Simulation summary

| Crystal | Symmetry | Case | Theory | Remark | Result |
|---|---|---|---|---|---|
| transition state for the gas-phase protolysis reaction In(CH3)3 + PH3 → In(CH3)2(PH2) + CH4 | - | singlet path | ωB97X-D3(BJ) | - | length of the breaking In–C bond 2.37 Å; Mayer bond index of the breaking In···C bond 0.57; length of the breaking H–P bond 1.76 Å; Mayer bond index of the breaking H···P bond 0.52; d(In–P) of the forming bond 2.72 Å; Mayer's bond order for the nascent indium-phosphorus bond 0.40 |
| Sc-doped Pbcn HfO2 (6.25 cat.% Sc) with compensating O vacancies on 1.56% of O sites | - | clamped to the polar phase's (001) plane at 0% biaxial strain, in its own lowest orientation, one quasi-random Hf30Sc2O63 cell | HSE06 on r2SCAN+rVV10 geometries | not checked against measurements | calculated bandgap (counting any defect levels) 5.41 eV |
| HCO/Mo(110) with 2.3 acac nm⁻² preadsorbed | - | 1.75 nm² cell, acac: acetylacetonate | r2SCAN+rVV10//rev-vdW-DF2 | the same calculation in rev-vdW-DF2 missed its lab check on clean surfaces; the layer rearranges into a higher form than its reference, and a lower one may exist; the layer has a lower arrangement that the search missed | formation energy referenced to gas-phase CH4, H2O and H2 0.70 eV |
| amorphous ternary oxide containing gallium and zinc in a mole ratio of 5 to 1 | - | O atom (bonded to 3 Ga; 3.09 Å from the defect) at an O vacancy holding one H (charge +1; as H on metal; the missing O was bonded to 3 Ga; nearest metals Ga at 1.7 Å, Ga at 1.8 Å, Ga at 2.6 Å, Ga at 3.3 Å and Ga at 3.4 Å) | DFT-r2SCAN | such values missed their lab check; a learned potential made the glass; includes a lasting rearrangement of the glass | C_Q(¹⁷O) 5.82 MHz; η_Q 0.47 |
| monolayer MoS2 with an adsorbed Zn_6 cluster | - | lowest form found, unreacted with the surface | HSE06+D3(BJ)//r2SCAN+rVV10 | the same calculation in r2SCAN+rVV10 missed its lab check; a larger cell may hold a lower, longer shape | per-atom dissociation energy of the supported cluster into isolated adatoms 0.19 eV; average binding energy per atom of the supported cluster, free-atom reference (positive = bound) 0.61 eV; dissociation energy into adsorbed 4-atom and 2-atom clusters 0.95 eV |
| bare Ag(111) | - | ordered monolayer of the carboxylic acid C8H8O2 (R-COOH → RCOO* + ½ H2, R = benzyl), 4.63 molecules per nm², 2 per cell | optB88-vdW on rev-vdW-DF2 geometries | not checked against measurements; noisy by about 0.05 eV | work function of the surface without the monolayer 4.79 eV |
| P21/c HfO2 with 12.5% of the cations replaced by Al, charge-balanced by O vacancies at 3.12% site concentration | - | clamped to the polar phase's (111) plane at 0% biaxial strain, in its own lowest orientation, one quasi-random Hf28Al4O62 cell | DFT (LDA) | not checked against measurements; a more distorted form of the stress-free polar phase is lower | relative energy with respect to the ferroelectric Pca2_1 film -6.4 meV per formula unit |
| a free-standing (-111) film of 5 cation layers cut from monoclinic (P21/c) Hf0.5Zr0.5O2 | - | Hf and Zr in alternate planes, with 4 × (O replaced by NH) on each face per 44 Å² cell | r2SCAN+rVV10 | not checked against measurements; sensitive to the arrangement of H; the k-mesh can miss a band edge | electron affinity from the bulk CBM, averaged over both surfaces 0.70 eV |
| zinc selenide (ZnSe) | - | gallium-on-zinc substitution, charge +1, no free-carrier scattering | HSE06 (partly with r2SCAN force constants) + T-matrix and Boltzmann transport | the same calculation in r2SCAN missed its lab check on dopants that give free carriers; the defect's scattering is probably a little low | defect concentration n_d that lowers κ_L by 10% at room temperature 1.5e+20 cm⁻³ |
| aqueous reaction HOCl + H16OSi10 (SMILES O[SiH]1[SiH]2[SiH2][SiH]3[SiH2][SiH]([SiH2]2)[SiH2][SiH]1[SiH2]3) → HCl + H16O2Si10 (SMILES O[SiH]1O[SiH]2[SiH2][SiH]3[SiH2][SiH]([SiH2]2)[SiH2][SiH]1[SiH2]3) | - | undissociated molecules at 1 mol/L in pure water, no explicit solvent | DLPNO-CCSD(T)/CBS//B3LYP-D4 plus ωB97M-V/SMD solvation | checked against only a few measurements | reaction free energy at 25 °C -413.6 kJ mol⁻¹ |
| chromium silicide (CrSi2) | P6222, hexagonal | C40 structure, in shear on (11-21) along [1-100], other stresses relaxed | DFT-PBEsol | - | true shear stress at a shear strain of 1.4% 2.48 GPa; true shear stress at a shear strain of 3.5% 6.15 GPa; true shear stress at a shear strain of 7% 11.9 GPa; true shear stress at a shear strain of 10.5% 16.8 GPa; true shear stress at a shear strain of 14% 20.6 GPa; true shear stress at a shear strain of 17.5% 23.2 GPa |
| N-substituted m-phase Hf0.5Zr0.5O2 (P21/c) with an anion-site N fraction of 3.12% and a compensating O-vacancy fraction of 1.56% | - | clamped to the polar phase's (111) plane at +2% biaxial strain, in its own lowest orientation, one quasi-random Hf16Zr16O61N2 cell | r2SCAN+rVV10 | not checked against measurements | mean static dielectric constant at fixed strain 19.7; ε_⊥ at constant strain (long axis ≈55°, twofold axis ≈55° to the film normal, normal within the obtuse monoclinic angle) 20.5; mean optical dielectric constant 4.94; smallest principal component of the clamped static dielectric tensor 17.0; intermediate principal low-frequency dielectric constant at constant strain, ionic plus electronic 20.7; maximum principal static dielectric constant, strain-clamped 21.3 |
| single Nb adatom at a square-microfacet (A-type) step on the Co(0001) surface | - | - | transition-state theory on RPBE | the same calculation in r2SCAN+rVV10 missed its lab check on barriers | hopping rate per path along the step edge, at its foot, at 25 °C 2.1e+06 s⁻¹; hopping rate per path along the step edge, at its foot, at 100 °C 3.6e+07 s⁻¹; hopping rate per path along the step edge, at its foot, at 250 °C 9.1e+08 s⁻¹; hopping rate per path along the step edge, at its foot, at 400 °C 5.5e+09 s⁻¹ |
| CoCp2 adsorbed on hydroxylated bixbyite Y2O3(111), with 3.1 bridging OH per nm² | - | coverage 0.52 per nm², intact | r2SCAN+rVV10 | not checked against measurements | binding energy to the surface (negative if bound) -0.96 eV |
| amorphous In-Ga-Zn-O (In:Ga:Zn = 1:4:1) | - | Ga atom (bonded to 4 O; 3.79 Å from the defect) at an O vacancy (charge 0; the missing O was bonded to 1 Ga and 2 Zn; nearest metals Zn at 1.5 Å, Ga at 1.7 Å, Zn at 1.9 Å, Ga at 3.2 Å and In at 3.6 Å) | DFT-r2SCAN | such values missed their lab check; a learned potential made the glass; includes a lasting rearrangement of the glass | C_Q (e²qQ/h) of ⁷¹Ga 10.0 MHz; η_Q 0.66 |
| gaseous Ta(NtBu)(NMe2)2 | - | name: (tert-butylimido)bis(dimethylamido)tantalum | binary-encounter-Bethe (BEB) theory on G0W0 levels//ωB97X-D3(BJ) | not checked against measurements | electron-impact total ionization cross section (TICS) at 8 eV 0.296 Å²; electron-impact total ionization cross section (TICS) at 10 eV 1.67 Å²; electron-impact total ionization cross section (TICS) at 12 eV 3.41 Å²; electron-impact total ionization cross section (TICS) at 15 eV 7.46 Å²; electron-impact total ionization cross section (TICS) at 20 eV 15.9 Å²; electron-impact total ionization cross section (TICS) at 30 eV 27.5 Å² |
| V_O–H complex near the interface of Al2O3 with In-terminated InP(001) | - | 0.1 Å into the amorphous Al2O3 from interface 1, the upper cation-terminated (001) face of InP against Al2O3 | HISS | one site in one model; the passivant doesn't stay bonded at the defect; a nearby site is lower; a lower state of another sort isn't counted; includes a wider rearrangement of the stack; the same calculation in HSE06 missed its lab check | energy of the +3/+1 transition level relative to the valence-band edge of InP 1.08 eV |
| amorphous Ga-Zn oxide (Ga:Zn = 1:5) | - | Zn atom (bonded to 4 O at 1.98 to 2.07 Å), defect-free, quenched sample 6 | r2SCAN with semicore states | such values missed their lab check; a learned potential made the glass | ⁶⁷Zn quadrupole coupling C_Q (eQV_zz/h) 14.1 MHz |
| α-cristobalite SiO2(101) with 4.9 OCH3 per nm² | - | Al atom (in AlCl2; bonded to 2 Cl, and to 2 O of the surface) of reacted AlCl3 (split into AlCl2 (on O) and CH3Cl (with CH3 from the slab, with no bond to the surface)), coverage 0.61 per nm² | r2SCAN on r2SCAN+rVV10 geometries | other products may be lower | Al Bader charge (ground state) 2.45 e; final-state Bader charge of Al, including the core-hole charge 2.77 e; extra electrons in the adsorbate's Bader volumes with the core hole relative to the ground state (overestimate of charge transfer) 0.27 |
| monoclinic ZrO2 | P21/c, monoclinic | carbon-on-oxygen substitution next to a titanium-on-zirconium substitution, charge -1, spin 1/2, on the O site with 4 Zr at a mean 2.21 Å, about C1 symmetry, nucleus: O with 3 Zr at 2.12 to 2.21 Å and 1 Ti at 2.32 Å, 2.57 Å from the atom with the most spin | PBEsol on HSE06 geometries | this charge is never the stable one | isotropic part of the ¹⁷O hyperfine tensor -17.8 MHz; ¹⁷O anisotropic hfi parameter (A∥ − a)/2 -10.2 MHz; eQV_zz/h at the ¹⁷O nucleus -1.46 MHz; local spin population from Voronoi analysis 0.067 electrons |
| gas-phase dissociative ionization e⁻ + HfF2(NMe2) → HfF2 + NMe2⁺ (rearranged) + 2 e⁻ | - | - | B2GP-PLYP-D3(BJ)//ωB97X-D3(BJ) | not checked against measurements; the spin-orbit correction may lower a closed shell slightly too much | reaction threshold energy from thermochemistry at 0 K 9.75 eV |
| tungsten silicide (WSi2) | I4/mmm, tetragonal | S bound to the Si vacancy, S next to 5 W and 9 Si, including the vacancy's formation, S taken from H2S with release of H2, removed Si referred to the pure element | PBEsol on rescaled r2SCAN geometries | not checked against measurements; vacancy energies converge slowly with the cell's size in this crystal | E_sol (no ZPE) 2.01 eV; solution energy E_sol with r²SCAN ZPE 1.93 eV |
| tetragonal (P42/nmc) Hf0.25Zr0.75O2 with Ga on 6.25% of the cation sites and compensating vacancies on 1.56% of the O sites | - | stress-free, one quasi-random Zr23Hf7Ga2O63 cell | r2SCAN+rVV10 | - | effective coordination number of O 3.2; mean bond distance of O to its bonded neighbours 2.125 Å |
| (V_O + H) near the interface of amorphous SiO2 with overlying monoclinic HfO2(001) | - | 1.5 Å into the monoclinic HfO2 from interface 1 | HISS | one site in one model; the defect moves or rebonds away from this site; the passivant doesn't stay bonded at the defect; its depth differs with its charge; not checked against measurements | E_bind of H (isolated-atom reference, positive = stable against loss of the atom), same charge +2 with and without the atom 1.15 eV; binding energy (positive if bound) relative to a free H atom (Fermi level at the VBM of monoclinic HfO2) 5.62 eV; binding energy (positive if bound) relative to a free H atom (Fermi level at mid-gap of monoclinic HfO2) 2.36 eV |
| H-terminated Ge(111) (one H per surface Ge atom) | - | etch step (*Ge)GeBr3 + HF(g) + H2O(g) → *GeH + GeBr3F(g) + H2O(g) (HF breaking the last Ge-Ge back bond, with H2O as the proton's relay), 1.25 nm² cell | transition-state theory on HSE06-D3(BJ)//r2SCAN+rVV10 with a ωB97M-V cluster correction | r2SCAN+rVV10 missed its lab check on barriers; a lower path may exist | log10 of the forward rate constant (s⁻¹) at 25 °C, starting from the adsorbed reactant -35.7; log10 of the forward rate constant (s⁻¹) at 250 °C, starting from the adsorbed reactant -15.5; log10 of the forward rate constant (s⁻¹) at 600 °C, starting from the adsorbed reactant -4.7 |
| O vacancy holding one H in amorphous In-Sc oxide (In:Sc = 5:1) | - | charge -1, with H bonded to In at 1.82 Å, In at 2.07 Å, and 2.30 Å from the nearest O | DFT-r2SCAN | a learned potential made the glass; this method's wavenumbers just missed their lab check | maximum harmonic vibrational wavenumber of H 1518 cm⁻¹; Q_B(H) -0.46 e |
| an O vacancy near the interface of amorphous SiO2 on β-Ga2O3(-201) | - | 0.9 Å into the β-Ga2O3 from interface 2, total charge +1, reaction: H in the O vacancy → the vacancy + H on a nearby anion | HISS + transition-state theory with a kT/h prefactor | one path at one site in one model; the products have a lower arrangement; not checked against measurements | log10 of the backward rate constant in s⁻¹, including ZPE correction, at 125 °C 7.9; log10 of the backward rate constant in s⁻¹, including ZPE correction, at 400 °C 10.2 |
| o-HfO2 | Pca21, orthorhombic | magnesium-on-hafnium substitution next to the hydrogen interstitial, charge 0, spin 1/2, about C1 symmetry, nucleus: O with 3 Hf at 2.02 to 2.21 Å, 2.6 Å from the atom with the most spin | r2SCAN on HSE06 geometries | this charge is never the stable one; the electron may be partly the host's own | eQV_zz/h at the ¹⁷O nucleus 1.82 MHz; local spin population from Voronoi analysis 0.084 electrons |
| reaction H2* + Cl* → HCl* + H* on Si-terminated Mo3Si(110) precovered with 8.9 Cl per nm² | - | 1.35 nm² cell | harmonic transition-state theory on rev-vdW-DF2 | this method missed its lab check on clean surfaces' barriers; the layer rearranges into a higher form than its reference, and a lower one may exist; the barrier may be too low, as DFT didn't follow the whole path | log10 k_fwd (s⁻¹ per site, unit coverages) at 200 °C -0.1; log10 k_fwd (s⁻¹ per site, unit coverages) at 300 °C 1.6; log10 k_fwd (s⁻¹ per site, unit coverages) at 400 °C 2.7; log10 of the backward rate constant in site⁻¹ s⁻¹ at 300 °C and unit coverages -1.4 |
| alpha-Ga2O3 | R-3c, rhombohedral | arsenic-on-oxygen substitution | DD-RSH-CAM | - | displacement of As from the lattice site in charge state +7 2.07 Å |
| the reaction Al(CH3CH(CH2)CH3)Cl* → Al(CH3CH(CH2)CH3)* + Cl* on Al-terminated Ni2Al3(10-11) | - | - | RPBE//rev-vdW-DF2 | the top lies below the separated reactants or products | activation barrier relative to the adsorbed reactant -0.04 eV |
| amorphous In-Ga oxide (In:Ga = 1:2) | - | O atom (bonded to 3 Ga; 3.78 Å from the defect) at an O vacancy (charge +2; the missing O was bonded to 1 In and 2 Ga; nearest metals Ga at 2.4 Å, In at 2.5 Å, Ga at 2.5 Å, In at 3.1 Å and Ga at 3.6 Å) | HSE06 on r2SCAN geometries | such values missed their lab check; a learned potential made the glass; includes a lasting rearrangement of the glass | C_Q(¹⁷O) 6.90 MHz |